Computed values

Ta(110)/ThRh3(110) interface | r2SCAN+rVV10 | work of separation 5.26 J/m2 | smallest cross-interface atomic separation 2.49 Å | V_CPD 0.604 eV
YOF(0001) with a Co2Si(001) overlayer, fit 2 | r2SCAN+rVV10 with HSE06 band edges (remark: this method failed a lab check: a barrier's change between two metals on one substrate) | Schottky barrier height for electrons 3.06 eV | Schottky barrier height for holes 3.60 eV
C54 TiSi2 [Fddd] | DFT-r2SCAN | r²SCAN adhesion energy per unit area on copper (001) 2.78 J/m2 | r2SCAN interface energy with Cu(001) 0.79 J/m2 | wetting ratio Wad/2γ with Cu(001) (r²SCAN) 0.796
Ti(0001)/CuGaS2(110) interface, fit 2 | r2SCAN+rVV10 | smallest cross-interface atomic separation 2.36 Å | dipole potential step across the interface 0.294 eV
Ti3AlC(100)/SrMg(100) interface | r2SCAN+rVV10 | work of separation 2.00 J/m2 | smallest cross-interface atomic separation 2.12 Å | V_CPD 0.912 eV
Si1−xGex (x = 0.5)–Ge1−xSnx (x = 0.03125) heterointerface, coherently strained to (001)-oriented Si0.5Ge0.5 | HSE06 with spin–orbit coupling | conduction band offset (Ge0.96875Sn0.03125 relative to Si0.5Ge0.5) 0.183 eV | valence band offset (Si0.5Ge0.5 relative to Ge0.96875Sn0.03125) -0.596 eV | calculated band gap of Si0.5Ge0.5 0.968 eV | calculated band gap of Ge0.96875Sn0.03125 0.555 eV
1L-SnO/1L-phosphorene | r2SCAN+rVV10 | areal binding energy 14.9 meV/Å² | interlayer distance 3.71 Å | interlayer dipole step -0.132 eV
ordered In0.5Al0.5N [Pna21] | an estimate of the branch point (r2SCAN) | EBP − E_VBM 2.09 eV
MgBe2N2(0001)/hexagonal CuI(0001)B heterointerface, fit 2 | r2SCAN+rVV10 with HSE06 band edges | valence band offset (MgBe2N2 relative to CuI) -0.184 eV | conduction band offset (MgBe2N2 relative to CuI) 2.65 eV
TmOI(001) with a PdCoO2(0001) overlayer, fit 2 | r2SCAN+rVV10 with HSE06 band edges (remark: this method failed a lab check: a barrier's change between two metals on one substrate; 4f levels left out) | Schottky barrier height for electrons 1.14 eV | Schottky barrier height for holes 2.88 eV
PrOBr(001)/Ge(100) interface | r2SCAN+rVV10 | work of separation 0.323 J/m2 | smallest cross-interface atomic separation 3.62 Å | dipole potential step across the interface 0.567 eV
Cu3VSe4(110)/GaAs(110) interface | r2SCAN+rVV10 | work of separation 0.794 J/m2 | smallest cross-interface atomic separation 2.30 Å | dipole potential step across the interface -0.234 eV